Task: estimate the DFT-PBEsol result for cubic HfNiRhIn (space group F-43m) (on the lattice of HfRuRhIn).
Answer: near-Fermi-level density of states (DOS, window half-width ≈ 0.2 eV) 0.682 states/eV per atom, avg. Fermi velocity v$_{F}$ 4.161 10⁵ m/s, largest on-site spin moment 0.000 μ_B, direction-averaged ω$_{p}$ 4.600 eV and direction-averaged resistivity scaling figure of merit (ρ$_{0λ}$) 10.58 10⁻¹⁶ Ω m²

Task: estimate the MS1 result for HfTa2Ru3 (space group P4/mmm) (on the lattice of HfZr2Ru3).
Answer: near-Fermi-level density of states (DOS, window half-width ≈ 0.2 eV) 1.299 states/eV per atom

Q: What does WC give for trigonal Sb$_{2}$AlAs$_{3}$ (space group P-3m1)?
A: The near-Fermi-level density of states (DOS, window half-width ≈ 0.2 eV) is 0.385 states/eV per atom.

Q: What does DFT-HSE06 give for rhombohedral Zr$_{2}$Cr$_{3}$Ir (space group R-3m)?
A: The near-Fermi-level density of states (DOS, window half-width ≈ 0.2 eV) is 0.702 states/eV per atom.